Simulation summary

LC-ωPBE-D3(BJ)/SMD//B3LYP-D4 gives the reaction of InF2(H2O)–OIn(OH)2(H2O) (model compound for In2O3) with HF and the H3O⁺ ion that cleaves the In–O linkage in water (via initial addition of the incoming ligand to the metal, 1 M etchant as a preformed complex, 3 added explicit waters) (remark: this method missed its lab check; the change with temperature is unreliable; rough, as its top isn't a saddle; the metal has fewer neighbors than in many solids, so may react far more easily than its film; the metal may hold too few waters; ωB97M-V's barriers on metals are below measured ones; forms with a further bridge, which can be much lower, were left out) a log₁₀(k_TST/s⁻¹) per bond (80 °C, [preassociated etchant] = 1 M) of 3.8. LAK on r2SCAN geometries predicts that an O atom (bonded to 1 In, 1 Ga and 1 Zn; 3.28 Å from the defect) at interstitial H (charge -1; as H on metal; nearest metals Ga at 1.6 Å, Zn at 2.4 Å, Ga at 3.3 Å, Zn at 3.4 Å and Zn at 3.5 Å) in underdense amorphous InGaZnO4 of density 4.75 g/cm³ (remark: such values missed their lab check; a learned potential made the glass; usually not the lowest form at this charge) has a ¹⁷O C_Q of 3.92 MHz. ωB97M-V/C-PCM//B3LYP-D4 predicts that the reaction of the F⁻ anion with Si(OH)3–NHCH3 (model compound for SiCN) that cleaves the Si–N linkage in water (with 3 extra explicit water molecules and 1 M etchant, via an associative route) (remark: this method missed its lab check; the change with temperature is unreliable; ωB97M-V's Si-N barriers are far below those from measured etch rates) has a log10 of the reaction rate per bond in 1/s from the Eyring equation at 80 °C with 1 M etchant of 4.8. LAK + Landauer transport predicts that the Σ31 (7-32)[11-2] symmetric tilt grain boundary in fcc Rh (remark: the same calculation in r2SCAN missed its lab check) has an area-normalized resistance of 0.324 fΩ m², an electron reflection coefficient R (mean) of 43.4 % and a Landauer conductance per unit area of 1.342 ×10¹⁵ S/m². ωB97X-D3(BJ) predicts that gaseous MoO2Cl(NMe2) (name: chloro(dimethylamido)dioxomolybdenum) has an energy of zero-point vibrations of 2.478 eV. RPBE-D3//r2SCAN+rVV10 predicts that BH3 adsorbed on α-cristobalite SiO2(101) with 4.9 single silanols per nm² (coverage 0.61 per nm², intact) (remark: the same calculation in r2SCAN+rVV10 missed its lab check; counts from the monomer, though the vapour can be largely dimers) has an E_slab+ads − E_slab − E_ads,free of -0.78 eV. r2SCAN on r2SCAN+rVV10 geometries predicts that an O atom (in C2HF3O2; bonded to C, and to Si of the surface) of reacted CF3COOH (inserted into a surface Si-Si bond) on Si(100)-(2×1), with one OH and one H on each dimer, and every OH on the same side of the row (coverage 0.85 per nm²) (remark: other products may be lower) has a ground-state partial charge on O from Bader analysis of -1.40 e, a Bader charge on O in the core-hole state, including the charge of the hole of -0.82 e and a screening electrons gained by the adsorbate with the core hole (Bader count, which overstates charge transfer) of 0.30. PBEsol predicts that ZrO2 (polar orthorhombic Pca2₁) doped with Ba on 3.12% of the cation sublattice and charge-balanced by vacancies on 1.56% of O sites (epitaxially strained to the (001) plane of the polar phase at +3% biaxial strain, in its own lowest-energy orientation, single Zr31BaO63 SQS) (remark: not checked against measurements) has an energy referenced to the polar Pca21 film of -23.5 meV per formula unit. scalar-relativistic r2SCAN predicts that a two-atom system of uncharged Ge and Rh in free space (lowest state found, referenced to the free atoms) (remark: not checked against measurements) has an energy relative to the separated atoms at R = 0.7 Å of 652.6 eV, an energy relative to the separated atoms at R = 0.8 Å of 397.0 eV, an energy relative to the separated atoms at R = 0.9 Å of 248.2 eV, an energy relative to the separated atoms at R = 1 Å of 156.4 eV, an energy relative to the separated atoms at R = 1.1 Å of 97.43 eV and an energy relative to the separated atoms at R = 1.2 Å of 59.02 eV. r2SCAN with HSE06 band edges predicts that interstitial H in HfZrO4 (P-1) (an ordered alloy, in the growth that favours it most, with chemical potentials relative to the elements of -0.71 eV for H) (remark: a lower state may be missing; not checked against measurements) has a ΔE_f(q = +1) with the Fermi energy at the VBM of -1.90 eV, a ΔE_f(q = -1) with the Fermi energy at the VBM of 5.90 eV and a defect formation energy at mid-gap of 0.79 eV. RPBE predicts that C at the Σ17 (530)[001] STGB in bcc Mo (one segregated atom for every 0.87 nm² of boundary) (remark: the same calculation in r2SCAN missed its lab check) has a lowest segregation energy, referenced to an interstitial site in bulk Mo (negative values favour segregation) of -2.02 eV. PBEsol ΔSCF on HSE06 geometries predicts that a Si atom (bonded to 1 H at 1.70 Å and 4 Si at 2.34 to 2.51 Å; bonded to the added H; 9.1 Å into the Si from the interface) at interstitial H (charge -1; 8.1 Å into the Si from the interface) in a stack of Si3N4/Si(001) interface (remark: atoms' shifts narrowly missed their lab check; one small model of the interface; the frozen core made Si's shifts 12% too large in test molecules) has a Si 2p XPS chemical shift from the mean binding energy inside the defect-free silicon of -0.40 eV, an initial-state (IS) core-level shift ΔE_IS of Si 2p, with the mean binding energy inside the defect-free silicon taken as zero of -0.41 eV and a final-state shift ΔE_FS(Si 2p) from the mean line inside defect-free Si of 0.01 eV.